Calculated properties

formula & space group & case & functional & remark & ∫(ρ↑ − ρ↓) dV over the atom's Voronoi cell [electrons] \\
\hline
diamond cubic Si & Fd-3m & Au on Si's site next to N on Si's site, charge 0, spin 1, about C3v symmetry, nucleus: Si with 4 Si at 2.36 Å, 5.9 Å from the atom with the most spin, mean of 3 alike & r²SCAN on HSE06 geometries & the ground state is unsure & 0.020 \\
monoclinic hafnia & - & Ti dopant on a Hf site, charge -1, spin 1/2, about C1 symmetry, nucleus: Hf with 7 O at 2.07 to 2.26 Å, 3.42 Å from the atom with the most spin & DD-PBE0 on HSE06 geometries & - & 0.002 \\
3C-silicon carbide & F-43m & complex of a C vacancy and H at an interstitial site, 3C polytype, charge 0, spin 1/2, about C2v symmetry, nucleus: Si with 1 H at 1.63 Å and 3 C at 1.87 to 1.89 Å, with the most spin, mean of 2 alike & PBEsol on HSE06 geometries & another electronic state than HSE06's & 0.012 \\